vdW-DF-cx predicts that LaLi5 (space group F-43m) has an E_f of 0.10 eV/atom.

PET-OMat-S (machine-learned potential) predicts that Ru2Pt2PdMn2Ni (space group C2/m) (in the Fe2Pt2PdMn2Ni lattice) has a bulk modulus of 222 GPa.

GLLB-SC predicts that beta-BeO (-3% [100] uniaxial strain) has a mh* (harmonic average over directions) of 1.726 m_0.

MACE-MPA-0 (machine-learned potential) predicts that Ba2AcLaO4I2 (space group Pm) (76% unlike-species pairs, Amm2 ordering) has an average volume per atom of 28.1 A^3/atom.

HSE06+D3(BJ) gives C18H8N4O2 (space group P21/c) (remark: doubtful: the cell isn't fully relaxed) a computed minimum direct band gap of 2.781 eV.

SevenNet-0 (machine-learned potential) gives Pb2AlBiO6 (space group I4/m) (remark: without LO-TO splitting) a highest Γ-point phonon frequency of 668 cm-1.

r2SCAN gives Mo3CoNi2Si3 (space group P3m1) an E_f of 0.05 eV/atom.

HSE06+D3(BJ) predicts that CH7N7O4 (space group Pc) (at 2 GPa) has a me* of 4.59 m_0.

PBEsol predicts that Mg2Nb2O7 (space group C2/m) has an average volume per atom of 13.4 A^3/atom.

r2SCAN predicts that HfTi2W2N5 (space group R3m) has an E_f of -1.10 eV/atom.

PBEsol predicts that CaSnSb2O8 (space group C2/m) (remark: doubtful: it relaxed to a cell whose proportions differ from the given one's by over 8%; without LO-TO splitting) has a highest Γ-point phonon frequency of 748 cm-1.

PET-MAD-S 1.6 (machine-learned potential) predicts that Sc2ZnSb4 (space group P-4m2) has a wavenumber of the lowest-lying optical phonon at the Brillouin zone centre (negative if imaginary) of 55.95 cm-1.

r2SCAN predicts that HgZn5S5Se (space group P3m1) (-1.6% [0001] uniaxial strain) has a median of the energy distribution of optical transitions of 6.354 eV, a strain-induced change in total energy of 2.146 meV/atom and a uniaxial stress (tension positive) of -1.807 GPa.

PBEsol gives Co4Fe3Ni (space group P-4m2) (at 12 GPa) a density of states within about 0.2 eV of the Fermi energy of 1.162 states/eV per atom, a DOS spin polarization near EF of -34.48 %, a maximum local spin moment of 2.396 μ_B and a M_orb for the most magnetic atomic species of 0.048 μ_B.

PET-OMat-S (machine-learned potential) gives Y2PdMn3In4 (space group P-4m2) a wavenumber of the lowest-lying optical phonon at the Brillouin zone centre (negative if imaginary) of 31.21 cm-1.

WC predicts that Rb3K2LiAs2 (space group R-3m) has a me* of 0.12 m_0.